{"formula": "amorphous InGaZnO4", "case": "In atom (bonded to 5 O; 2.11 Å from the defect) at an O vacancy (charge +2; the missing O was bonded to 2 In and 1 Zn; nearest metals In at 2.0 Å, In at 2.1 Å, Zn at 2.8 Å, Zn at 3.5 Å and Ga at 3.6 Å)", "xc": "DFT-r2SCAN", "remark": "such values missed their lab check, which had only other elements; a learned potential made the glass; includes a lasting rearrangement of the glass", "¹¹⁵In C_Q [MHz]": 266, "asymmetry parameter η of the electric field gradient tensor": 0.43}